With r2SCAN+U, we obtain for monoclinic CaV4O6 in P2_1/m a bulk modulus B of 175 GPa.

Calculations on cubic Hf4BN3 in Pm-3m with r2SCAN yield a bulk modulus B of 251 GPa.

Calculations on LiAsF6·H2O in Imma with r2SCAN+rVV10 yield a bulk modulus B of 30 GPa.

With r2SCAN, we obtain for kesterite Ag2FeSnS4 a bulk modulus B of 60 GPa.

With r2SCAN, we obtain for orthorhombic Ca2ZnN in Cmcm a bulk modulus B of 47 GPa.

With r2SCAN, we obtain for Sr6Fe(CN2)2N3 in P21212 a bulk modulus B of 61 GPa.

With r2SCAN+rVV10, we obtain for cubic Ca3PbSe4 in Pm-3m a bulk modulus B of 54 GPa.

With r2SCAN, we obtain for orthorhombic Tb2MnC4 in Ibam a bulk modulus B of 122 GPa.

With r2SCAN+rVV10, we obtain for orthorhombic Tl2TiO3 in Pnma a bulk modulus B of 34 GPa.

Calculations on Zr3Tc2Pd in P-3m1 with r2SCAN yield a bulk modulus B of 172 GPa.

With PBEsol, we obtain for HfTaN in P4/nmm a bulk modulus B of 239 GPa.

With r2SCAN, we obtain for tetragonal CsAu3Pb4 in P4/mmm a bulk modulus B of 46 GPa.